Simulation summary

Crystal, Space group, Theory, Remark, Energy of mixing from Pb4C3Ge and Pb4C3Sn in the P-43m structure [meV/atom]
C6GePb8Sn, F-43m, r2SCAN, doubtful: it includes the strain energy of another functional's geometry, 4.779